Calculated properties

According to r2SCAN+D4, a neutral Ca-on-Sr antisite in Sr2CaSbBr3 (space group P4/mmm) (28-atom cell) has a calculated max. energy gap near EF of 1.801 eV and a calculated ε(lowest unoccupied) − ε(highest occupied) of 1.801 eV.
According to LDA, neutral antisite magnesium on the zinc sublattice (15-fold site) in intermetallic MgCu6Zn6 (space group P6/mmm) (39-atom cell, from the pure elements) (remark: doubtful: it includes the strain energy of another functional's geometry) has a formation energy E_f of -0.25 eV.
According to MS-PBEl, a vanadium dopant on a titanium site in intermetallic Ti4CrGa3 (space group I4/mmm) (1 in 16) has a density of electronic states g(E) within roughly 0.4 eV on either side of the Fermi level of 0.682 states/eV per atom.
According to r²SCAN, a (100)-oriented surface of intermetallic Ta8Pd (space group I4/mmm) (4.8 Å film) has a surface energy of 3.17 J/m2.
At the HISS level, a (10-10)-oriented surface of intermetallic CoPt2 (space group P-62m) (18.9 Å film) shows a calculated electronic band gap of 0.00 eV.
At the PBEsol level, a (101)-oriented surface of uranium copper antimonide (UCuSb2) (space group P4/nmm) (11.7 Å film) shows a net magnetic moment μ of 0.58 μB per atom.
At the WC level, the (100) surface of Au4Cu3 (space group I4/mmm) (5.8 Å film) shows a work function of 4.83 eV.
According to r²SCAN, a silver dopant on a palladium site (site 1 of 2) in intermetallic YPd4Au3 (space group Pmma) (1 in 16) has a substitution energy E_sub of 0.43 eV.
At the r²SCAN level, a neutral palladium vacancy (site 3 of 3) in intermetallic Pd5Cu3 (space group Cmmm) (32-atom cell) shows a density of electronic states g(E) within roughly 0.4 eV on either side of the Fermi level of 0.856 states/eV per atom.
At the HSE06 level, a (100)-oriented surface of CaCl2Cs2I2 (space group I4/mmm) (5.4 Å film) shows a calculated electronic band gap of 4.97 eV.
At the r²SCAN level, a sulfur dopant on a bromine site (next to 3 Na and 3 Sn) in a sheet of sodium tin bromide (1 in 12) (remark: doubtful) shows a work function of 6.05 eV.
According to rVV10, a neutral scandium interstitial in magnesium scandium bromide (MgSc2Br6) (space group C2/m) (27-atom cell, from the pure elements) has a formation energy E_f of 1.63 eV.
At the LDA level, intermetallic MgSc2Ni (space group P4/mmm) shows a calculated electronic band gap of 0.00 eV.
According to MACE-MPA-0 (machine-learned potential), a (100)-oriented surface of cerium copper silicide (CeCu2Si2) (space group I4/mmm) (8.1 Å film) has a surface energy of 1.45 J/m2.
At the TM level, a nitrogen dopant on a carbon site (site 6 of 8) in C8Si5W3 (space group Pm) (1 in 16) (remark: doubtful: the cells may differ in a second way, such as a distortion that only some of them made, so their differences needn't come from the stated change) shows a density of electronic states g(E) within roughly 0.4 eV on either side of the Fermi level of 0.297 states/eV per atom.
At the r²SCAN level, the (11-20) surface of LaAgSeTe (space group R-3m) (9.5 Å film) shows a calculated electronic band gap of 1.91 eV.
At the r²SCAN level, a (010)-oriented surface of sodium peroxide (space group Immm) (19.4 Å film) shows a calculated electronic band gap of 2.02 eV.
According to r²SCAN, a (0001) film of Pt3Zn2 (about 11 Å thick ({111} on the underlying cubic axes)) has a work function of 5.11 eV.
According to HSE06, Al2Ga3P3Sb2 (space group Imm2) has a calculated electronic band gap of 1.34 eV.
According to r²SCAN, a film with its surfaces parallel to the (001) planes of thulium (about 8 Å thick, with La for the outermost Tm) (remark: doubtful: the cell isn't fully relaxed) has a net magnetic moment μ of 1.23 μB per atom.
At the HISS level, intermetallic CaY3 (space group P-6m2) shows a density of electronic states g(E) within roughly 0.4 eV on either side of the Fermi level of 1.298 states/eV per atom.
According to PET-OMAD-S (machine-learned potential), intermetallic Ba2Sr2Ca3 (space group P-1) (remark: without LO-TO splitting) has an ω_max(Γ) of 126 1/cm.
At the r²SCAN level, a chromium dopant on a molybdenum site (next to 2 Mo, 4 Nb and 2 Ti) in intermetallic TiNb2Mo5 (space group I4/mmm) (10% Cr) shows a lattice constant a of 6.337 angstrom, a unit-cell parameter c of 6.338 angstrom, a mean distance between the dopant and its 8 nearest neighbours of 2.723 angstrom and a ΔV_atom/V_atom of -1.446 %.
According to PBEsol, the (110) surface of NiCu4 (space group I4/m) (7.9 Å film) has a work function of 4.57 eV.
At the BEEF-vdW level, a neutral yttrium vacancy in intermetallic YZnGa2 (space group P4/mmm) (32-atom cell) shows a density of electronic states g(E) within roughly 0.4 eV on either side of the Fermi level of 0.400 states/eV per atom.
According to LDA, palladium platinum selenide (PdPt3Se8) (space group R-3) (remark: doubtful: it includes the strain energy of another functional's geometry) has a mixing energy relative to PdSe2 and PtSe2 in the Pbca structure of -2.879 meV atom⁻¹.
According to HSE06, the (10-10) surface of W5Mo3 (space group R32) (4.1 Å film) has a calculated electronic band gap of 0.00 eV.
According to MACE-MPA-0 (machine-learned potential), a (11-20)-oriented surface of titanium vanadium molybdenum carbide (Ti2VMoC4) (space group R3m) (4.5 Å film) has a surface energy of 2.91 J/m2.
According to rVV10, intermetallic Zr3Co2PtAl3 (space group P-62m) (remark: doubtful: it includes the strain energy of another functional's geometry) has a formation energy from the elements of -0.70 eV atom⁻¹.
According to HSE06, a selenium dopant on a sulfur site in titanium disulfide (space group I41/amd) (1 in 32) (remark: doubtful: the cells may differ in a second way, such as a distortion that only some of them made, so their differences needn't come from the stated change) has a substitution energy E_sub of 0.24 eV.
According to PBEsol, a (110)-oriented surface of intermetallic CrMn2Ni (space group Fm-3m) (4.0 Å film) (remark: doubtful) has a work function of 4.73 eV.
According to HSE06, a neutral lead vacancy (site 2 of 3) in Pb5STe4 (space group C2/m) (30-atom cell, from the pure elements) (remark: doubtful: it includes the strain energy of another functional's geometry) has a formation energy E_f of 2.36 eV.